Simulation summary

According to r2SCAN with semicore states, an In atom (bonded to 6 O at 2.08 to 2.34 Å) in amorphous InGaZnO<sub>4</sub> quenched at 3 K/ps (defect-free, melt-quenched sample 7) (remark: such values missed their lab check, which had only other elements; a learned potential made the glass) has a QCC C_Q for In-115 of -235 MHz.